- Ti on Si's site with added H near the interface of nitrided SiO2 on the polar faces of 4H-SiC, nitrided SiO₂/4H-SiC interface 1 (Si face, (0001)), 3.1 Å into the 4H-SiC: HSE (remark: one site in one model; its depth differs with its charge; not checked against measurements) energy released on binding a free H atom, with the defect in charge state 0 both before and after 1.71 eV, energy released on binding a free H atom, with the defect in charge state -1 both before and after 3.13 eV, energy released on capture of an isolated hydrogen atom from vacuum (EF − EV = 0 in 4H-SiC) 3.32 eV, energy cost of removing the bound H as a free atom with EF at mid-gap of 4H-SiC 1.98 eV, energy cost of removing the bound H as a free atom with EF at the conduction band edge of 4H-SiC 3.24 eV